low-cristobalite SiO2 (101) facet carrying trimethylsilyloxy groups at 2.4/nm² and OH at 2.4/nm², O atom (in a molecule with no bond to the surface; bonded to H and O; donating an H bond to O; one of 2 alike) of intact adsorbed H2O2, coverage = 0.61/nm2
functional: PBEsol ΔSCF on r2SCAN+rVV10 geometries
remark: not checked against measurements; one of several forms of this termination; at best metastable, as a reacted form is lower; less sure, as electrons probably drifted into a level that the hole pulls down
O 1s CLS vs. gaseous H2O2 (O site bonded to H and O): -2.56 eV

bare cubic TaN(100), distorted, C atom (bonded to H, 2 C and Mg, and to Ta of the surface; C-C 1.42 to 1.43 Å, C-Mg 2.38 Å, C-surface Ta 2.81 Å) of intact adsorbed MgCp2, coverage 0.65 per nm²
functional: PBEsol ΔSCF on r2SCAN+rVV10 geometries
remark: its lab check passed, but had no case like this; the thin slab distorts; the surface is metastable, as it has a lower form; partly dissociated, with a bond stretched by over 18%; the slab is probably too thin, so it may be 0.4 eV off
C 1s binding energy (referenced to the Fermi level, calibrated to one measured line): 285.09 eV

MgZnO2:Al (space group Pmc2₁) with Al substituting 6.25% of Zn, [Al_Zn] = 1.3×10²¹ cm⁻³, neutral dopants arranged periodically in an ordered alloy, fixed undoped r2SCAN cell, without spin-orbit interaction
functional: LAK on r2SCAN geometries
remark: the same calculation in HSE06 missed its lab check
Fermi level with the valence band maximum set to zero: 3.920 eV
blue shift of the absorption edge: 1.078 eV
electron Drude effective mass: 0.506 m_e
unscreened free-carrier plasma energy: 1.90 eV

otherwise hydrogen-covered silicon (001)-(2×1) surface, reaction Si4H10(g) → Si2H5* + Si2H5* (dissociative adsorption) at the two atoms of one dimer (bare Si and bare Si), 2.36 nm² supercell
functional: HSE06-D3(BJ)//r2SCAN+rVV10 with a ωB97M-V cluster correction
remark: r2SCAN+rVV10 missed its lab check on barriers; a lower path may exist
Ea from the adsorbed state: 0.77 eV
apparent barrier referenced to separated reactants: -0.18 eV
barrier for the reverse reaction: 2.86 eV
overall energy barrier (largest rise from any state to a later one): 0.77 eV

amorphous In-Zn oxide (In:Zn = 1:5), O atom (neighbours Zn at 1.91 Å (which has 3 O), Zn at 1.93 Å (4 O), Zn at 2.02 Å (4 O), Zn at 2.03 Å (4 O)), defect-free, quenched sample 4
functional: HSE06 ΔSCF on r2SCAN geometries
remark: not checked against measurements; a learned potential made the glass
O 1s core-level shift (CLS) from the mean O binding energy in the pristine film: 0.22 eV

carbon (space group Fd-3m), S replacing C at the 90° Lomer dislocation, Burgers vector 1/2⟨110⟩, line along ⟨110⟩, glide plane (001), core structure: 5/7 ring, one defect per 10.1 Å of line
functional: r2SCAN
remark: this method missed its lab check in Si; the crystal between the cell's cores is strongly sheared
segregation energy from the bulk (charge state +1) to the dislocation core (charge state 0), Fermi level at mid-gap, sign chosen so that positive means attraction: 5.88 eV
binding energy to the dislocation in charge state +2 (positive = attractive): 3.41 eV
binding energy to the dislocation in charge state +1 (positive = attractive): 5.18 eV
binding energy to the dislocation in charge state 0 (positive = attractive): 6.87 eV
binding energy to the dislocation in charge state -1 (positive = attractive): 8.11 eV

amorphous In-Ga-Zn oxide (In:Ga:Zn = 1:1:2), Zn atom (bonded to 5 O; to 4 O without the defect; 2.23 Å from the defect) at interstitial H (charge -1; as a hydroxyl; nearest metals Zn at 2.2 Å, In at 2.4 Å, Zn at 2.4 Å, Zn at 2.7 Å and Zn at 3.0 Å)
functional: LAK on r2SCAN geometries
remark: such values missed their lab check; a learned potential made the glass; it may ionize in a larger cell; metals trap two of the electrons, and in HSE06 such forms are almost never as stable as charge +1
zinc-67 quadrupolar coupling C_Q: -6.4 MHz

OH⁻-mediated Si–N bond scission in the SiBN model cluster SiF3-NHBH2 in water, with 3 extra explicit water molecules and 1 M etchant, via an associative route
functional: DLPNO-CCSD(T)/CBS//B3LYP-D4 plus ωB97M-V/SMD solvation
remark: this method missed its lab check
ΔG of the reactant complex vs. separated reactants (25 °C): 25.4 kJ mol⁻¹
Gibbs free energy of the first transition state (Si-O bond formation and H transfer) relative to the separated reactants at 25 °C: 38.6 kJ mol⁻¹
Gibbs free energy change for forming the intermediate adduct from the separated reactants at 25 °C: -71.5 kJ mol⁻¹
free energy of the second transition state (Si–N bond breaking and 2 hydrogen transfers) with respect to the isolated reactants at 25 °C: 28.9 kJ mol⁻¹
G_rel of the product complex (25 °C, reference: infinitely separated reactants): -117.7 kJ mol⁻¹

wurtzite ZnO (space group P63mc), S migration by the vacancy mechanism, path: the lowest for long-range travel within one plane, on O's site, paired with a vacancy of O, charge +2
functional: r2SCAN
remark: a rival form or path lies close; not checked against measurements
lowest principal value of the elastic dipole difference, saddle point minus orientation-averaged ground state (positive = expansive): -10.0 eV
middle eigenvalue of ΔP = P_saddle − ⟨P_ground state⟩, with ⟨ ⟩ the average over orientations (positive for lattice expansion): -3.3 eV
max. principal value of the migration dipole tensor, transition state minus orientational average of the ground state (> 0 for expansion): 0.2 eV

elemental ruthenium (space group Fm-3m), pulled along [100] under a steady isostatic pressure of 4 GPa, otherwise free to deform, stress and strain zeroed after pressurization
functional: r2SCAN
remark: past the first instability in r2SCAN
lateral strain ε_lat parallel to [010] at 22.5% axial extension: -5.0 %
lateral strain ε_lat parallel to [010] at 25% axial extension: -5.5 %
lateral strain ε_lat parallel to [010] at 27.5% axial extension: -5.9 %
lateral strain ε_lat parallel to [010] at 30% axial extension: -6.4 %
lateral strain ε_lat parallel to [010] at 32.5% axial extension: -6.8 %

dissociation of SiClF3* into SiClF2* and F* on the Si-terminated HfSi(210) surface (lattice parameters b < c < a)
functional: RPBE//rev-vdW-DF2
remark: DFT didn't follow the whole path
apparent activation energy relative to the gas-phase reactant: 0.54 eV

amorphous multicomponent oxide with In, Ga and Zn cations in a mole ratio of 10:1:1, O atom (bonded to 2 In and 1 Ga; 2.69 Å from the defect) at an O vacancy holding two H (charge 0; as two H on metals; the missing O was bonded to 3 In and 1 Ga; nearest metals Ga at 1.8 Å, In at 2.3 Å, In at 2.4 Å, In at 2.5 Å and In at 3.6 Å)
functional: HSE06 on r2SCAN geometries
remark: such values missed their lab check; a learned potential made the glass; includes a lasting rearrangement of the glass
nuclear quadrupole coupling constant C_Q of ¹⁷O: 3.77 MHz

tetragonal (P42/nmc) HfO2 with La on 6.25% of the cation sites and P on 6.25% of the cation sites, stress-free, one quasi-random Hf28La2P2O64 cell
functional: r2SCAN+rVV10
remark: the tetragonal cell is distorted, and is tetragonal only on average
mass per unit volume: 9.780 g cm⁻³

zirconium disilicide (space group Cmcm), beryllium impurity atoms dissolved, rich limits from the elemental reference phases or the onset of spontaneous vacancy formation, neglecting secondary compound phases
functional: PBEsol on r2SCAN geometries
remark: not checked against measurements
activation energy for interstitial diffusion at equilibrium under Zr-rich conditions, referenced to the most stable site: 4.07 eV
activation energy for interstitial diffusion at equilibrium under Si-rich conditions, referenced to the most stable site: 2.93 eV

F-precovered (12.1 atoms/nm²) Si termination of tetragonal WSi2(112) with one H adatom added, supercell area of 1.24 nm²
functional: optB88-vdW//rev-vdW-DF2
remark: the same calculation in rev-vdW-DF2 missed its lab check on clean surfaces; the surface itself rearranges; the layer has a lower arrangement that the search missed; the search may have missed a lower arrangement of the layer; may include a further rebuilding of the surface
formation energy w.r.t. H2 gas: -0.36 eV
change in adsorbate binding energy from the clean surface (positive = weakened, negative = strengthened): 0.22 eV

Ru(CO)4 on the Al/Ru-terminated (110) surface of RuAl
functional: detailed balance with unit sticking on r2SCAN+rVV10//rev-vdW-DF2
remark: the same calculation in rev-vdW-DF2 missed its lab check on binding energies; a bond is so stretched that an adsorbate may be little more than its pieces; a ligand is bound by another atom than usual; the slab's lower magnetic state isn't used
log10 of the desorption rate constant in s⁻¹ at 200 °C: -45.3
log10 of the desorption rate constant in s⁻¹ at 300 °C: -33.8
log10 of the desorption rate constant in s⁻¹ at 400 °C: -25.7

gaseous GaMe3(py), name: trimethyl(pyridine)gallium
functional: G0W0@ωB97X-D3(BJ)//ωB97X-D3(BJ)
remark: not checked against measurements
IE of occupied level 2, numbered from the top with degenerate levels merged: 10.4 eV
IE of occupied level 3, numbered from the top with degenerate levels merged: 10.7 eV
IE of occupied level 4, numbered from the top with degenerate levels merged: 11.3 eV
IE of occupied level 5, numbered from the top with degenerate levels merged: 12.7 eV
IE of occupied level 6, numbered from the top with degenerate levels merged: 13.1 eV
IE of occupied level 7, numbered from the top with degenerate levels merged: 13.3 eV

aqueous reaction Si(NHSiH3)F2-NHSiH3 + F⁻ + NH4⁺ (Si–N cleavage, silicon nitride cluster model), with 3 extra water molecules treated explicitly, 1 mol L⁻¹ preassembled etchant, via an associative pathway
functional: PBE0-D3(BJ)/SMD//B3LYP-D4
remark: this method missed its lab check; a lower path may exist; ωB97M-V's Si-N barriers are far below those from measured etch rates
Δ‡G at 25 °C (greatest increase from the reactants or any preceding local minimum): 55.9 kJ mol⁻¹
log10 of the pseudo-first-order Eyring rate constant per bond in s⁻¹ at 25 °C and 1 mol/L preassociated etchant: 3.0

beta-gallium sesquioxide, Al_Ga-V_O complex, 3 Ga around the O site (mean 1.91 Å) and 6 O around the Ga site (mean 2.00 Å), M = 0 μ_B for charge +2, 1 μ_B for charge +1, charge +2 in its metastable form
functional: HSE06
remark: one charge is never the lowest (negative U); the pair isn't bound at some charges; one vibration describes it poorly; such values missed their lab check
S (q = +2, from the q = +1 geometry): 97
accepting-mode phonon energy ħΩ for charge state +2, along the +2/+1 configuration coordinate: 17 meV
accepting-mode phonon energy ħΩ for charge state +1, along the +2/+1 configuration coordinate: 23 meV

pristine Ta(110), surface Ta atom (bonded to H and 10 Ta; level with the adsorbate-free surface's top heavy atom; one of 2 alike) beside reacted HBr (split into Br (on Ta) and H (on Ta)), coverage = 0.81/nm2
functional: r2SCAN on r2SCAN+rVV10 geometries
remark: other products may be lower
net Bader charge of the tantalum atom in the ground state: 0.09 e
Bader charge of Ta with the core hole (hole charge included): -0.61 e
range of initial-state Ta 4f7/2 core-level shifts among like atoms (max − min): 0.13 eV

4H-carborundum, Cl_C-Ga_Si complex, most stable geometry for each charge state
functional: DD-r2SCAN
remark: not checked against measurements
algebraically smallest eigenvalue of Pij, the elastic dipole tensor, in the 0 charge state (positive if the crystal expands): 17.4 eV
second-largest principal component of the elastic dipole tensor for charge state 0 (positive if the defect expands the lattice): 22.5 eV
highest principal component of the elastic dipole tensor, P_max (charge state 0, positive for expansion of the host): 27.9 eV

near-interfacial V_O in Si0.75Ge0.25(001)/SiO2/HfO2 (Si0.75Ge0.25 pseudomorphic to Si), 2.6 Å into the amorphous SiO2 from interface 1, the upper (001) face of Si0.75Ge0.25 against SiO2, total charge 0, reaction: among the atoms of Si-Si + H2O, a step that breaks Si-H and O-H and forms Si-H and O-H
functional: r2SCAN
remark: one path at one site in one model; a more direct path may be much lower; not checked against measurements
transition-state energy relative to the isolated neutral site and gas-phase H2O: 0.14 eV

amorphous In-Ga-Zn oxide (In:Ga:Zn = 1:1:4), Zn atom (neighbours O at 1.91, 1.93 and 2.00 Å; H at 1.75 Å; nearest metal Zn at 2.82 Å; 1.75 Å from the defect) at an O vacancy holding one H (charge -1; as H on metal; the missing O was bonded to 1 In and 3 Zn; nearest metals Zn at 1.7 Å, Zn at 1.9 Å, Zn at 2.0 Å, In at 2.4 Å and Zn at 3.6 Å)
functional: LAK ΔSCF on r2SCAN geometries
remark: not checked against measurements; a learned potential made the glass; it may ionize in a larger cell; metals trap two of the electrons, and in HSE06 such forms are almost never as stable as charge +1; includes a lasting rearrangement of the glass; without the cell's charged background, about 0.2 eV higher per unit of positive charge
Zn 2p core-level shift (CLS) from the mean Zn binding energy in the pristine film: 0.10 eV

clean TiN(100), ordered monolayer of the carboxylic acid C7H5F9O2 (R-COOH → RCOO* + ½ H2, R = 1H,1H,2H,2H-perfluorohexyl), areal density 3.2 nm⁻², 2-molecule supercell
functional: rev-vdW-DF2
remark: this kind of calculation missed its lab check; such changes were mostly too negative
work function shift ΔΦ on coating: 1.14 eV

the third transition state in the aqueous cleavage of the Si-Si bond of SiH2(OH)-SiH3 (a cluster model of silicon) by OH⁻ with N(CH3)4⁺, 3 further explicit waters, etchant at 1 mol/L, its parts already together, associative path; at this point: H transfer
functional: ωB97M-V/SMD//B3LYP-D4
q_IAO(central Si): 1.34 e
q_IAO(leaving Si): -0.06 e

amorphous multicomponent oxide with In, Ga and Zn cations in a mole ratio of 3:1:1, H atom (neighbours Zn at 1.76 Å (which has 3 O), Zn at 1.79 Å (4 O); nearest O at 2.83 and 2.84 Å) at an O vacancy holding one H (charge +1; as H on metal; the missing O was bonded to 2 In and 2 Zn; nearest metals Zn at 1.7 Å, Zn at 1.8 Å, In at 2.5 Å, In at 2.7 Å and Zn at 3.6 Å)
functional: LAK on r2SCAN geometries
remark: such values missed their lab check, which had only other elements; a learned potential made the glass
nuclear quadrupole coupling constant C_Q of ²H: 0.050 MHz
EFG tensor asymmetry: 0.32

amorphous In-Zn oxide (In:Zn = 1:2), O atom (bonded to 3 In and 1 Zn; 3.93 Å from the defect) at an O vacancy (charge 0; the missing O was bonded to 4 Zn; nearest metals Zn at 1.6 Å, Zn at 1.7 Å, Zn at 1.8 Å, Zn at 2.4 Å and Zn at 3.4 Å)
functional: r2SCAN
remark: not checked against measurements; a learned potential made the glass; with the core hole its sign may differ
O 1s binding energy shift without final-state effects, relative to the O average in the defect-free film: -0.07 eV
ΔEB(O 1s, initial state) with respect to the same site in the defect-free cell: 0.01 eV

As-terminated In0.5Ga0.5As(001) capped with Al2O3, As atom (bonded to 1 H at 1.52 Å, 1 Ga at 2.50 Å and 1 In at 2.65 Å; bonded to the added H; 0.8 Å into the In0.5Ga0.5As from the interface) at a regular As-As bond with added 2 H (charge 0; 1.2 Å into the In0.5Ga0.5As from the interface) in a stack
functional: r2SCAN ΔSCF on HSE06 geometries
remark: atoms' shifts narrowly missed their lab check; one small model of the interface; the alloy is an ordered stand-in; atoms move off their sites
defect-induced shift in the As 3d binding energy of the same atom: 0.09 eV

bare Pd(111), C atom (bonded to 3 H and N; one of 2 alike) of intact adsorbed SiMe3(NMe2), coverage 0.95 per nm²
functional: PBEsol ΔSCF on r2SCAN+rVV10 geometries
remark: not checked against measurements
core-level C 1s binding-energy shift (relative to C bonded to 3 H and N in gaseous SiMe3(NMe2), after adding the adsorbate-free surface's work function): -0.72 eV

clean β-Si3N4(0001) surface, Ru atom (bonded to 7 C, and to N and Si of the surface) of intact adsorbed RuCp2, coverage = 0.67/nm2
functional: r2SCAN ΔSCF on r2SCAN+rVV10 geometries
remark: its lab check passed, but had no case like this; the surface is metastable, as it has a lower form; partly dissociated, with a bond stretched by over 18%; its calibration, in a metal, may not carry over; less sure, as electrons probably drifted into a level that the hole pulls down; less sure for a transition metal in a compound
Ru 3d5/2 BE (vs. E_vac of the adsorbate-free surface, one-point calibration to experiment): 286.61 eV

Si52N56H16 model of Si-rich a-SiN:H with 13% hydrogen content, reaction Si-H + HBr → Si-Br + H2 of one molecule with one Si-H bond, single site chosen for low TS energy, bond length: 1.48 Å, attacked Si coordination: 1 H + 3 N, leaving H coordination: 1 Si
functional: r2SCAN+rVV10
remark: the glass is a bond-switching model
change in zero-point energy on forming the prereaction complex from the gas-phase molecule and the empty glass: 0.05 eV
ZPE correction to the barrier measured from the separated reactants (free gas and empty glass): 0.03 eV
change in zero-point energy on reaction, from the free gas and the empty glass to the reacted glass and the free by-product: -0.10 eV

rhombohedral lanthanum aluminium oxide, Cu_Al defect, M_tot = 1 μ_B at q = -1, M_tot = 0 μ_B at q = -2
functional: r2SCAN
remark: this method missed its lab check
(-/2-) level relative to the valence band maximum: 3.45 eV
(-/2-) level's depth below the conduction band minimum: 0.94 eV